| formula | space group | system | theory | remark | result |
|---|---|---|---|---|---|
| Tl₂Pt₂O₇ | No. 227 | (331)-oriented surface | r²SCAN | may be polar | surface energy per unit area 1.62 J/m² |
| ThOTe | No. 129 | (001)-oriented surface | r²SCAN | - | ionization potential (IP) 5.84 eV |
| Cs₅Cd₄As₂Te₂I₃ | No. 123 | - | r2SCAN+rVV10 | - | shear modulus G 12 GPa; elastic modulus 31 GPa |
| KLu2CuS4 | Cmcm | - | HSE06 | - | calculated minimum direct band gap 2.18 eV; calculated energy gap including spin-orbit interaction 2.02 eV |